Computed values

a collision-limit estimate on CCSD(T)//PBE0-D3(BJ) run on gas-phase reaction VCl3(NH2) → VCl3 + NH2 (remark: not checked against measurements; the program warned about an electronic state) finished: upper limit of log10 k∞ (k∞ in s⁻¹) at 200 °C = -16.4, upper limit of log10 k∞ (k∞ in s⁻¹) at 300 °C = -10.5, upper limit of log10 k∞ (k∞ in s⁻¹) at 400 °C = -6.3
a collision-limit estimate on ωB97M-V//PBE0-D3(BJ) run on gas-phase reaction ZnMe(tBu) → ZnMe + tBu (remark: not checked against measurements) finished: upper limit of log10 k∞ (k∞ in s⁻¹) at 200 °C = -8.2, upper limit of log10 k∞ (k∞ in s⁻¹) at 300 °C = -3.4, upper limit of log10 k∞ (k∞ in s⁻¹) at 400 °C = 0.0